According to B2GP-PLYP-D3(BJ)//ωB97X-D3(BJ), the gas-phase electron-impact reaction e + Ni(OAc) → Ni + OAc⁺ + 2e with rearrangement of the cation (remark: not checked against measurements) has a thermochemical reaction threshold ΔE(0 K) of 11.59 eV.
At the PBE0-D3(BJ)//ωB97X-D3(BJ) level, the gas-phase dissociative electron attachment e⁻ + IrCp(N2) → Ir(N2)⁻ + Cp (remark: not checked against measurements; a ground state's spin is unsure) shows a thermochemical reaction threshold ΔE(0 K) of 2.39 eV.
According to PBE0-D3(BJ)//ωB97X-D3(BJ), the gas-phase dissociative electron attachment e⁻ + ScI2(OH) → ScI2⁻ + OH (remark: not checked against measurements) has a thermochemical reaction threshold ΔE(0 K) of 3.70 eV.
At the r2SCAN-D4//ωB97X-D3(BJ) level, the gas-phase dissociative ionization e⁻ + Te(SiMe3)Cl → TeCl + SiMe3⁺ + 2 e⁻ (remark: not checked against measurements) shows a thermochemical reaction threshold ΔE(0 K) of 9.01 eV.